{"compound": "YSc₂Ni₃", "space_group": "P4/mmm, #123", "system": "(110) surface plane, d_slab = 6.8 Å", "method": "r²SCAN", "mean NN distance [Å]": 2.638, "slab thickness between the outermost nuclei [Å]": 4.993, "shortest interatomic contact [Å]": 2.515}
{"compound": "Hf₃TiAs₄", "space_group": "P3m1, #156", "system": "(112̄0) surface plane, d_slab = 3.7 Å", "method": "GGA-PBEsol", "mean NN distance [Å]": 2.566, "slab thickness between the outermost nuclei [Å]": 2.630, "shortest interatomic contact [Å]": 2.497}